DFT results

Calculations on a freestanding (-101)-oriented monoclinic ZrO2 (P21/c) thin film with a thickness of 8 cation layers (with 3 × (O replaced by NH) on each face per 35 Å² cell) with r2SCAN on r2SCAN+rVV10 geometries (remark: not checked against measurements) yield a γ_surf (mean of both faces, relative to the crystal and free NH3 and H2O at 0 K) of 2.9 J/m², an energy above the monoclinic bulk (space group P21/c), with NH3 and H2O referenced to the free molecules at 0 K of 787.2 meV per cation and an energy of reaction of the bare film with NH3 to release H2O, per O replaced by NH (exothermic if negative) of 1.020 eV.
Calculations on a free-standing (011) film of 12 cation layers cut from non-polar orthorhombic (Pbcn) Hf0.5Zr0.5O2 (indexed on a 4.9 × 5.7 × 5.2 Å cell, Hf and Zr in alternate planes, bare) with r2SCAN+rVV10 (remark: not checked against measurements) yield a γ_surf (mean of both faces) of 1.9 J/m², a ΔE vs. bulk monoclinic (P21/c) of 516.7 meV per cation, an energy of the uncleaved crystal above the bulk monoclinic phase (space group P21/c) of 131.9 meV per cation and a magnitude of the vacuum-level offset between the two faces of 0.39 eV.